According to PBEsol, Lu2Mo2C3 [C2/m] (-0.75% biaxial strain in the (001) plane) has a density of electronic states g(E) within roughly 0.2 eV on either side of the Fermi level of 0.291 states/eV per atom, a strain energy of 1.917 meV atom⁻¹ and a mean in-plane stress σ<sub>∥</sub> (positive = tensile) of -2.920 GPa.